Simulation summary

When a surface Mo atom (bonded to H and 10 Mo, and to Si of the adsorbate; level with the adsorbate-free surface's top heavy atom; one of 3 alike) beside reacted SiH3(NMe2) (split into C2H6NSi (on Mo) and 3 × H (on Mo)) on clean Mo(110) (adsorption density 0.89 nm⁻²) is calculated with r2SCAN on r2SCAN+rVV10 geometries (remark: other products may be lower), the ground-state QTAIM charge of Mo is 0.11 e, the atoms-in-molecules (AIM) charge on Mo with the core vacancy present and its charge counted is -0.38 e and the range of initial-state Mo 3d5/2 core-level shifts among like atoms (max − min) is 0.15 eV.